Calculated properties

Within EAM (force field), Ti4Fe in I4/m, No. 87 is found to have a bulk modulus of 118 GPa. Sb2ScAlO6 in R3m, No. 160 was studied in HSE06, where its bulk modulus equals 98 GPa.